| crystal | space group | case | functional | remark | result |
|---|---|---|---|---|---|
| CdIn$_{4}$P$_{4}$Se | R3m | - | r2SCAN+rVV10 | - | rigidity modulus 29 GPa; E 76 GPa |
| Cs$_{3}$Ca$_{2}$I$_{2}$Cl$_{5}$ | I4/mmm | - | DFT-r2SCAN | - | net spin moment 0.00 μB per atom |
| TmPt3 | Pm-3m | (111) surface | DFT-r2SCAN | - | r²SCAN ΔE$_{ads}$(H) -0.82 eV; r²SCAN adsorption energy of CO -2.172 eV; E$_{ads}$(H) − E$_{ads}$(CO) (r²SCAN) 1.35 eV |
| Dy$_{2}$PtSn | P2$_{1}$/m | - | r2SCAN+rVV10 | - | V/N 24.5 A^3/atom |
| baddeleyite-type niobium oxynitride | P2$_{1}$/c | - | DFT-r2SCAN | - | ε$_{∞}$ (r2SCAN) 9.39 |
| MgSi$_{12}$O$_{24}$ | P1 | non-spin-polarized | DFT-r2SCAN | - | mass density 2.41 g/cc; cohesion energy 6.25 eV per atom |
| SrGd2O4 | Pnma | - | r2SCAN+rVV10 | - | elongation of the crystal's equilibrium form 1.1; ECS flatness 1.14; Wulff area fraction of the main facet family 27 %; mean specific surface energy of the Wulff polyhedron 1.32 J/m²; 5 nm particle formation energy -3.419 eV per atom; sphericity Ψ of the equilibrium particle shape 0.94 |
| CuAl$_{7}$ | Fm-3m | (100) slab | DFT-r2SCAN | - | E$_{surf}$ 1.10 J/m² |
| Ac5C2Br9 | P-1 | - | DFT-r2SCAN | - | bulk modulus K 29 GPa |
| Ti$_{2}$NbMo$_{2}$ | R-3m | (10-11) slab | DFT-r2SCAN | - | WF 3.42 eV |
| La7Ta8VO8N16 | P1 | (1-10) surface | DFT-r2SCAN | may be polar | E$_{surf}$ 1.45 J/m² |
| AgCuZrTe$_{3}$ | C2/m | - | r2SCAN+rVV10 | - | net spin moment 0.00 μB per atom |